First-principles data

HfO2 in Pca21, F on O's site next to Sc on Hf's site, charge -1, spin 1/2, on the O site with 3 Hf at a mean 2.10 Å, about C1 symmetry, nucleus: Hf with 7 O at 2.04 to 2.26 Å, 5.93 Å from the atom with the most spin
functional: PBEsol on HSE06 geometries
remark: hardly checked against measurements for such a metal; this charge is never the stable one; the electron may be partly the host's own; the orbital term is left out, and may be large; the isotropic part lacks core polarization
¹⁷⁷Hf isotropic hyperfine parameter a$_{iso}$: 15.9 MHz
axial part (A∥ − A$_{iso}$)/2 of the ¹⁷⁷Hf hyperfine tensor: 0.42 MHz

Ce-alloyed BaZrO$_3$ perovskite with 1 Ce on the Zr sublattice per 8 formula units, stress-free, space group R-3, pseudocubic axes a ≤ b ≤ c, single domain at 0 K and fixed strain
functional: DFT-LDA
remark: not checked against measurements
ε$_r$ along c between E = −1 and +1 MV/cm: 50.3
P$_c$(E$_c$ = 1 MV/cm) − P$_c$(0) for a field along c: 4.37 μC cm⁻²
energy storage density at 1 MV/cm along c: 2.18 J/cm³

hafnium zirconium oxide HfZrO$_4$ in No. 7, Al-for-Zr substitution, polar orthorhombic phase, Hf and Zr in alternate (001) planes, charge -1, C1 symmetry
functional: RPBE at r2SCAN's lattice
average Al–O bond length (3 bonds of the defect Al, 96-site supercell, single k-point): 1.939 Å

h-BN-like ZnS with 16.7% Cd substitution on the cation sublattice, layers constrained to be planar, stress-free, one quasi-random Zn40Cd8S48 cell
functional: r2SCAN+rVV10
remark: not checked against measurements
a-axis lattice parameter: 4.007 Å
cell length c: 5.821 Å

amorphous gallium zinc oxide with an atomic Ga:Zn ratio of 5:1, Ga atom (neighbours O at 1.83, 1.87, 1.90 and 1.99 Å; nearest metal Ga at 2.92 Å; 2.13 Å from the defect) at an O vacancy (charge +1; the missing O was bonded to 3 Ga; nearest metals Ga at 1.9 Å, Ga at 2.1 Å, Ga at 2.9 Å, Ga at 3.0 Å and Zn at 3.5 Å)
functional: r2SCAN meta-GGA
remark: a learned potential made the glass; this form is never the stable one in HSE06
s-like net spin within the atom's PAW radius: 0.015 electrons
p-orbital spin population in the atom's PAW sphere: 0.021 electrons
n$_d$↑ − n$_d$↓ in the atom's PAW sphere: 0.008 electrons

single Pd adatom at an A step (with a square microfacet) of Ru(0001)
functional: GGA-PBEsol
step attachment energy at the ascending step edge, relative to the terrace (negative if bound to the step): -1.025 eV

α-cristobalite SiO$_2$(101) surface with 4.9 single silanol groups per nm², band of the N-C stretch of CH3 bonded to N (mixed with the C-C stretch of CH3 bonded to C; one mode per cell) at the reacting site before the step O-Hf(NEtMe)(OH)2* + H2O → O-Hf(OH)3* + HNEtMe (earlier: Hf(NEtMe)4 binds at O-H and loses NEtMe as HNEtMe, then H2O replaces the grafted group's NEtMe with OH, releasing HNEtMe (twice)), 1.6 nm² cell
functional: GGA-PBEsol
remark: not checked against measurements; rough, from few k-points
in-plane IR intensity per cell (x + y): 8.6 km/mol

transition state of the gas-phase silylation Ru(C2H5)Cp(CO)2 + SiH2Cl2 → Ru(SiHCl2)Cp(CO)2 + C2H6, singlet path
functional: ωB97X-D3(BJ)
length of the breaking Ru–C bond: 2.18 Å
bond order (Mayer) of the Ru–C bond undergoing cleavage: 0.85
length of the breaking H–Si bond: 1.79 Å
bond order (Mayer) of the H–Si bond undergoing cleavage: 0.32
length of the forming Ru–Si bond: 2.35 Å
Mayer bond order of the forming Ru-Si bond: 0.78

amorphous indium zinc oxide with an atomic In:Zn ratio of 2:1, O atom (bonded to 2 In and 2 Zn; 3.70 Å from the defect) at an O vacancy (charge +2; the missing O was bonded to 3 In; nearest metals In at 1.9 Å, In at 2.2 Å, In at 2.5 Å, In at 3.0 Å and In at 3.2 Å)
functional: r2SCAN meta-GGA
remark: not checked against measurements; a learned potential made the glass; without the cell's charged background, about 0.2 eV higher per unit of positive charge; with the core hole its sign may differ
O 1s XPS binding energy shift (initial-state approximation) referenced to the mean of all O sites in the defect-free film: 0.64 eV
O 1s binding energy shift without final-state effects, relative to the same atom in the absence of the defect: 0.01 eV

aqueous conversion of [Y(SO4)2(H2O)7]⁻ (capped square antiprismatic, singlet, ligand bound by 2 sulfuryl O) to [Y(SO4)2(H2O)5]⁻ (capped trigonal prismatic, singlet, ligand bound by 2 sulfuryl O), balanced by liquid water; ligand, in any protonation state: sulfate
functional: ωB97M-V/SMD//B3LYP-D4 with no outer waters
remark: not checked against measurements
standard Gibbs energy change (ΔG°, 25 °C): -10.9 kJ/mol

amorphous In-Ga oxide (In:Ga = 1:1), Ga atom (bonded to 4 O; 3.77 Å from the defect) at an O vacancy (charge 0; the missing O was bonded to 1 In and 2 Ga; nearest metals In at 1.3 Å, Ga at 1.6 Å, In at 3.5 Å, Ga at 3.5 Å and Ga at 3.5 Å)
functional: HSE06 on r2SCAN geometries
remark: such values missed their lab check; a learned potential made the glass; includes a lasting rearrangement of the glass
⁷¹Ga NMR quadrupolar coupling parameter C_Q: 9.8 MHz

cubic gallium arsenide GaAs in No. 216, Zn interstitial at the perfect screw dislocation, Burgers vector 1/2⟨110⟩, line along ⟨110⟩, core structure: glide set, reconstructed with a double period, one defect per 16.0 Å of line
functional: r2SCAN meta-GGA
remark: not checked against measurements
bulk defect level (+2/0) above E$_v$: 0.55 eV

HF$_2$⁻ attack on a Ga(OH)F(H$_2$O)-OGa(OH)$_2$(H$_2$O) cluster representing Ga$_2$O$_3$ with Ga–O bond rupture in aqueous medium, 3 further explicit waters, etchant at 1 mol/L, a path on which the metal first binds the new group
functional: ωB97M-V/SMD//B3LYP-D4
remark: this method missed its lab check; includes the metal's uptake of water; the metal may hold too few waters; forms with a further bridge, which can be much lower, were left out
ΔE$_{elec}$ of the product complex vs. separated reactants: -136.3 kJ/mol

cubic ZnS (F-43m) doped with Br on 1.56% of the S sites (4.0×10²⁰ cm⁻³), periodic array of neutral dopants, at the undoped r2SCAN lattice, no spin-orbit coupling
functional: TASK on r2SCAN geometries
remark: not checked against measurements
band velocity at E$_F$ normalised to the undoped value after correction for band folding by the dopant array: 0.99
unfolded spectral weight at the Fermi level: 96 %
contribution of bromine orbitals to the band on the Fermi surface (FS): 1.0 %
projected weight of the undoped band on the atom to be replaced, at the Fermi surface: 0.9 %

H$_2$O$_2$ on Pt(111)
functional: RPBE//rev-vdW-DF2
remark: the same calculation in rev-vdW-DF2 missed its lab check; some starts fell apart, so it may be short-lived
adsorption energy E$_{ads}$ (negative = bound): 0.05 eV
E$_f$ (vs. H$_2$O(g), H$_2$(g)): 3.54 eV

first intermediate in the aqueous cleavage of the Si-O bond of Si(OH)3-OGe(OH)3 (a cluster model of SiGe's oxide) by HF with H3PO4, 3 further explicit waters, etchant at 1 mol/L, its parts already together, associative path; at this point: adduct
functional: B3LYP-D4/C-PCM
Si-O bond distance (bond to the leaving group): 1.758 Å
new Si–F bond length: 1.718 Å
angle θ between the newly formed bond and the bond to the leaving group (LG): 178 deg

monoclinic O$_2$Zr in No. 14, Bi-for-Zr substitution, charge 0, spin 1/2, about C1 symmetry, nucleus: Zr with 7 O at 2.05 to 2.28 Å, 3.95 Å from the atom with the most spin
functional: r2SCAN on HSE06 geometries
remark: this charge is never the stable one; the isotropic part lacks core polarization; in a test radical the isotropic part was over 25% off the all-electron value
⁹¹Zr dipolar hyperfine term T (A∥ = a$_{iso}$ + 2T): -1.26 MHz

amorphous In-Ga-Zn-O (In:Ga:Zn = 1:4:1), O atom (bonded to 2 In and 1 Zn; 3.84 Å from the defect) at an O vacancy holding one H (charge -1; as H on metal; the missing O was bonded to 2 Ga and 1 Zn; nearest metals Zn at 1.6 Å, Ga at 1.7 Å, Ga at 1.9 Å, Ga at 3.2 Å and Ga at 3.2 Å)
functional: r2SCAN meta-GGA
remark: not checked against measurements; a learned potential made the glass; metals trap two of the electrons, and in HSE06 such forms are almost never as stable as charge +1; without the cell's charged background, about 0.2 eV higher per unit of positive charge; with the core hole its sign may differ
O 1s XPS binding energy shift (initial-state approximation) referenced to the mean of all O sites in the defect-free film: -0.36 eV
O 1s binding energy shift without final-state effects, relative to the same atom in the absence of the defect: 0.04 eV

amorphous Ga-Zn oxide (Ga:Zn = 1:1), Ga atom (bonded to 5 O; 2.61 Å from the defect) at interstitial H (charge -1; as a hydroxyl; nearest metals Zn at 2.6 Å, Ga at 2.6 Å, Zn at 2.7 Å, Zn at 2.8 Å and Ga at 2.9 Å)
functional: r2SCAN meta-GGA
remark: such values missed their lab check; a learned potential made the glass; metals trap two of the electrons
⁷¹Ga NMR quadrupolar coupling parameter C_Q: -12.2 MHz
EFG tensor asymmetry: 0.43

*Al(CH3)Cl2 → *AlCl2 + *CH3 on the Al-terminated (100) facet of NiAl
functional: optB88-vdW//rev-vdW-DF2
remark: the same calculation in rev-vdW-DF2 missed its lab check
intrinsic activation energy of the surface step, from the adsorbed reactant: 0.63 eV
transition-state energy relative to the gas-phase reactant: -2.00 eV

alpha-Al$_2$O$_3$, Mg–Si complex (Mg$_{Al}$–Si$_{Al}$), charge +1, spin 1/2, about C1 symmetry, nucleus: Al with 6 O at 1.85 to 1.95 Å, 1.94 Å from the atom with the most spin
functional: HSE06 hybrid DFT
²⁷Al C$_Q$: 4.28 MHz
asymmetry parameter of the electric-field-gradient (EFG) tensor: 0.51
integrated spin magnetization in the atom's Voronoi volume: -0.005 electrons
spin-up minus spin-down s occupation in the atom's PAW sphere: -0.002 electrons
p-orbital spin population in the atom's PAW sphere: -0.004 electrons
atomic d spin population ρ$_d$ (PAW sphere): -0.001 electrons

bare AlN(10-10), reaction GaCl3(g) → GaCl2* + Cl* (dissociative adsorption; GaCl2 goes to the N atom and Cl to the Al atom) at two top atoms that face each other across a trough (bare Al and bare N), 1.23 nm² cell
functional: rev-vdW-DF2//r2SCAN+rVV10
remark: r2SCAN+rVV10 missed its lab check on barriers; other bonds change too
activation barrier relative to the adsorbed state: 0.25 eV
E$_{TS}$ relative to separated reactants: -3.39 eV
reverse barrier: 0.07 eV

reactant complex of the gas-phase abstraction Ir(EtCp)(CO)2 + NH2 → Ir(cyclo[C(CHCH3)CHCHCHCH])(CO)2 + NH3, doublet
functional: ωB97X-D3(BJ)
r_C–H (bond cleaved in the reaction): 1.10 Å
Mayer bond order (MBO) of the C–H bond cleaved during the reaction: 0.93
r(N–H) for the bond made in the reaction: 2.68 Å
Mayer bond order for the nitrogen–hydrogen bond established in the course of the reaction: 0.00

zircon-type HfO$_4$Si, F-for-O substitution, net spin 0 μB at charge +1 and 1 μB at charge 0
functional: HSE06 hybrid DFT
remark: one charge is never the lowest (negative U); such energies were too low in their lab check
vertical optical transition energy for electron ionization at q = 0: 4.29 eV
classical (Franck-Condon) emission energy for radiative hole capture at charge 0: 2.95 eV

V_O+H complex in a-InWO with In:W = 14:1, mean over sites
functional: r2SCAN meta-GGA
remark: a learned potential made the glass; not checked against measurements; only 6 of 12 sites gave a value; in r2SCAN it would probably ionise first at most sites
E$_a$,min of the single hop from H on metal to hydroxyl, q = +1: 1.35 eV

one Se atom on suspended monolayer h-BN with a tetravacancy from removing one N and its three nearest neighbours, its 6 edge atoms each passivated by one H
functional: transition-state theory on HSE06-D3(BJ) on r2SCAN+rVV10 geometries
remark: not checked against measurements; the atom probably desorbs more easily than it passes; rough, by a factor of ten or more; no tunnelling
log10 k (k in s⁻¹) for crossing the sheet's penetration barrier at 25 °C, starting from the landing site: -16.5
log10 k (k in s⁻¹) for crossing the sheet's penetration barrier at 400 °C, starting from the landing site: -0.6

amorphous tin zinc oxide (Sn:Zn = 1:1 in atomic ratio) with interstitial hydrogen, mean over samples
functional: HSE06 + transition-state theory with r2SCAN prefactors
remark: a learned potential made the glass; the activation energy is too high, to judge by measurements on In-Ga-Zn oxides
log₁₀ D$_{eff}$ (cm² s⁻¹) at 100 °C, accounting for trapping in charge state -1, with the Fermi level at the conduction-band minimum: -17.5
log₁₀ D$_{eff}$ (cm² s⁻¹) at 200 °C, accounting for trapping in charge state -1, with the Fermi level at the conduction-band minimum: -14.2
log₁₀ D$_{eff}$ (cm² s⁻¹) at 300 °C, accounting for trapping in charge state -1, with the Fermi level at the conduction-band minimum: -12.0
log₁₀ D$_{eff}$ (cm² s⁻¹) at 400 °C, accounting for trapping in charge state -1, with the Fermi level at the conduction-band minimum: -10.5

amorphous indium zinc oxide with an atomic In:Zn ratio of 1:5, Zn atom (bonded to 4 O; 3.68 Å from the defect) at an O vacancy holding one H (charge -1; as H on metal; the missing O was bonded to 4 Zn; nearest metals Zn at 1.9 Å, Zn at 1.9 Å, Zn at 2.0 Å, Zn at 2.5 Å and In at 3.0 Å)
functional: HSE06 on r2SCAN geometries
remark: such values missed their lab check; a learned potential made the glass; it may ionize in a larger cell; metals trap two of the electrons, and in HSE06 such forms are almost never as stable as charge +1; the sign means little, as η is near 1
QCC C_Q for Zn-67: -17.1 MHz

monoclinic Ga$_2$O$_3$, Au-for-Ga substitution, on the Ga site with 6 O neighbours at a mean 2.00 Å, net spin 0 μB at charge 0 and 1 μB at charge -1
functional: HISS
remark: such values missed their lab check
vertical optical transition energy for electron ionization at q = -1: 3.10 eV

amorphous indium gallium oxide with an atomic In:Ga ratio of 3:1, O atom (of a hydroxyl; neighbours Ga at 2.05 Å (which has 5 O), In at 2.20 Å (6 O), In at 2.47 Å (5 O); H at 1.000 Å; 1.0 Å from the defect) at interstitial H (charge +1; as a hydroxyl; nearest metals Ga at 2.4 Å, In at 2.6 Å, In at 2.7 Å, In at 2.9 Å and In at 3.1 Å), 1 eV broadening, energy scale calibrated to ZnO's measured peak
functional: r2SCAN with a full core hole
remark: such values missed their lab check; a learned potential made the glass
E$_{onset}$ (O K-edge, σ = 0.25 Mb): 533.26 eV
O K-edge XAS centroid (528–548 eV): 539.32 eV
O K-edge XANES peak energy (peak 1 of 2): 535.4 eV
position of the 2nd of 2 oxygen K-edge absorption peaks: 538.9 eV

interstitial Co atom in hydrogenated amorphous carbon (a-C:H) containing 36 at.% H, charge +1, Fermi level at mid-gap, mean over cells' lowest sites
functional: r2SCAN+rVV10 on r2SCAN geometries
remark: not checked against measurements; the glass is a bond-switching model
solution energy relative to bulk Co: 2.26 eV
E$_{sol}$ (ref. free Co atom): -2.63 eV

bare InSb(110), reaction Al(CH3)3(g) → Al(CH3)2* + CH3* (dissociative adsorption; Al(CH3)2 goes to the Sb atom and CH3 to the In atom) at two bonded surface atoms (bare In and bare Sb), 1.80 nm² cell
functional: r2SCAN+rVV10
ZPE(TS) − ZPE(adsorbed state): 0.00 eV
change in the transition-state energy on including ZPE, versus separated reactants: 0.04 eV
zero-point energy correction to the adsorption energy before reaction: 0.05 eV
zero-point vibrational contribution to the energy of reaction, with the separated reactants as the zero of energy and the product as the final state: 0.05 eV